Calculated properties

Crystal  Space group  Case  Theory  Remark  Result
Al$_{2}$MgSe$_{4}$  I$\bar{4}$  -  SOGGA  -  θ$_{D}$^el 251.2 K
CuHg2GaTe4  I-42m  -  PBEsol  without LO-TO splitting  maximum zone-center phonon frequency (no LO-TO splitting) 189 cm⁻¹
AlHgRbF$_{6}$  P312  -  LDA  -  computed E$_{g}$^dir 3.103 eV
AlCoRuZr  F$\bar{4}$3m  -  PBEsol+DMFT  -  largest paramagnetic-state d-shell local moment at long times 0.068 μ_B; largest equal-time local magnetic moment of any d shell 1.420 μ_B; ratio of the quasiparticle effective mass to the band mass 1.261
Pt$_{3}$RuCa$_{2}$  R$\bar{3}$m  -  optB88-vdW  doubtful: it includes the strain energy of another functional's geometry  formation energy per atom -0.74 eV atom⁻¹
chalcopyrite CuBSe$_{2}$  I$\bar{4}$2d  -3% [001] uniaxial strain  r²SCAN  -  lowest optical phonon frequency at Γ (imaginary shown as negative) 72.82 cm⁻¹; mean κ$_{lat}$ (T = 300 K) 6.173 W/mK; κ$_{ph}$(300 K) perpendicular to the c axis 5.924 W/mK; c-axis lattice thermal conductivity at 300 K 6.671 W/mK; lattice thermal conductivity (κ$_{xx}$ + κ$_{yy}$ + κ$_{zz}$)/3 at 300 K with one isotope per element 6.411 W/mK
ZnHg$_{2}$SeTe$_{2}$  Cm  -  HSE06  -  computed E$_{g}$^dir 0.439 eV
Mo$_{3}$Nb$_{2}$N$_{5}$  P$\bar{6}$m2  -  PBEsol  without LO-TO splitting  maximum zone-center phonon frequency (no LO-TO splitting) 607 cm⁻¹
RhMoHfTa  P4mm  -  PET-OMat-S (machine-learned potential)  -  C$_{44}$ 61.81 GPa; Poisson's ratio ν$_{H}$ in the Hill approximation 0.337; speed of sound (longitudinal, polycrystalline) 4.653 km s⁻¹; S-wave velocity of the polycrystalline material 2.308 km s⁻¹; θ$_{D}$^el 299.1 K
La$_{2}$SbTe  P4/mmm  -  PBEsol  -  computed energy band gap 0.00 eV
Bi$_{2}$MgTe$_{4}$  R$\bar{3}$m  sheared by +2.4% between the [0001] and [1$\bar{1}$00] axes  GFN1-xTB (tight binding)  -  lowest optical phonon frequency at Γ (imaginary shown as negative) 23.79 cm⁻¹
Co$_{4}$FeGe$_{3}$  P4/mmm  -  r²SCAN  -  N(E) within ~0.2 eV of E$_{F}$ 0.288 states/eV per atom; spin polarisation near the Fermi level 15.59 %; polycrystalline shear modulus in the Voigt-Reuss-Hill approximation 42.98 GPa; Young's modulus E in the Hill approximation 119.4 GPa; C$_{11}$ 263.6 GPa; C$_{12}$ 142.9 GPa
Hf$_{2}$ZrCaO$_{7}$  C2  -  r²SCAN+rVV10  -  computed energy band gap 4.97 eV
TiZrHfBa$_{3}$O$_{9}$  P3m1  ε$_{biax}$ = -1% in the (0001) plane  r²SCAN  without LO-TO splitting  maximum zone-center phonon frequency (no LO-TO splitting) 805 cm⁻¹
NaSe$_{3}$  Imm2  -  HSE06  -  atomic volume 27.5 Å³/atom
cubic Ra₂YPO₆  Fm-3m  -  BEEF-vdW  -  formation energy per atom -2.70 eV atom⁻¹
SnSrLi$_{2}$Te$_{4}$  I$\bar{4}$2m  -  PBEsol  -  formation energy per atom -0.84 eV atom⁻¹
Y$_{2}$GeSi$_{2}$  Immm  -  PBEsol  -  bulk modulus B 86 GPa
Fe$_{3}$VZr$_{2}$  R$\bar{3}$m  P = 8 GPa  MACE-MPA-0 (machine-learned potential)  -  atomic volume 14.4 Å³/atom
AlGaAg$_{2}$O$_{4}$  P$\bar{6}$m2  -  vdW-DF-cx  -  formation energy per atom -1.75 eV atom⁻¹
Lu$_{2}$IClBr$_{4}$  P1  lattice fixed to that of In$_{2}$IClBr$_{4}$  r²SCAN+D3(BJ)  -  mean nearest-neighbour distance 2.695 Å; avg. NN distance at the Lu site (6 neighbors) 2.739 Å
MgPd2  Fd-3m  -  HISS  doubtful  N(E) within ~0.2 eV of E$_{F}$ 0.448 states/eV per atom
Ca3Cu2Ga  P4/mmm  -  HSE06  -  lowest optical phonon frequency at Γ (imaginary shown as negative) 69.98 cm⁻¹
LaRu2AsP  I4mm  -  PBEsol+DMFT  -  largest paramagnetic-state d-shell local moment at long times 0.053 μ_B; largest equal-time local magnetic moment of any d shell 1.456 μ_B; ratio of the quasiparticle effective mass to the band mass 1.069
Zn$_{3}$MgO$_{4}$  R$\bar{3}$m  P = 4 GPa  PET-OMat-S (machine-learned potential)  -  mean κ$_{lat}$ (T = 300 K) 5.255 W/mK; κ$_{ph}$(300 K) perpendicular to the c axis 5.930 W/mK; c-axis lattice thermal conductivity at 300 K 3.904 W/mK; lattice thermal conductivity (κ$_{xx}$ + κ$_{yy}$ + κ$_{zz}$)/3 at 300 K with one isotope per element 5.324 W/mK
InAcS$_{2}$  P2$_{1}$/m  -  r²SCAN  -  lowest optical phonon frequency at Γ (imaginary shown as negative) 46.85 cm⁻¹; average high-frequency dielectric constant 8.490; mean long-wavelength refractive index 2.914
Nb$_{3}$Ta$_{2}$Ti  P4/mmm  uniaxially strained by +3% along [110], zero transverse strain  WC  -  computed energy band gap 0.00 eV
GaRu$_{3}$  Fm$\bar{3}$m  -  r²SCAN  without LO-TO splitting  maximum zone-center phonon frequency (no LO-TO splitting) 208 cm⁻¹
Al$_{5}$RhY  P4/mmm  -  r²SCAN  -  atomic volume 18.0 Å³/atom
Ga$_{4}$Cu$_{2}$Fe  I4/mmm  ε$_{biax}$ = -1% in the (100) plane  MACE-MPA-0 (machine-learned potential)  -  strain energy 1.864 meV per atom; half-trace of the in-plane stress tensor (compression negative) -2.109 GPa
SrZrPd2  P4/mmm  -0.5% biaxial strain in the (001) plane  rMS-RPBEl  -  atomic volume 22.3 Å³/atom
Sn$_{2}$CdPb$_{2}$S$_{5}$  R$\bar{3}$m  -  PET-OMat-S (machine-learned potential)  -  formation energy per atom -0.48 eV atom⁻¹